Simulation summary

TiPtCu [P-6m2] was studied in GGA-PBEsol, where its θ_D from the mean sound velocity equals 251.5 K. PtCoSi4 [P4/mmm, tetragonal] (at 6 GPa) was studied in BLYP, where its volume per atom equals 14.9 Å3/atom.